1. wurtzite GaN in P63mc, -0.5% biaxial strain in the (0001) plane: DFT-PBEsol lowest optical phonon at the zone centre (negative if imaginary) 136.7 cm⁻¹, mean electronic relative permittivity 5.811, long-wavelength refractive index (mean over directions) 2.410 [expt.: unstrained GaN (P63mc): refractive index 2.33; unstrained GaN (wurtzite, P63mc): electronic permittivity 5.35 (high-frequency)]
2. ZnO in F-43m, #216, (111) in-plane biaxial strain of +1%: PET-MAD-S 1.6 (machine-learned potential) lowest optical phonon at the zone centre (negative if imaginary) 380.4 cm⁻¹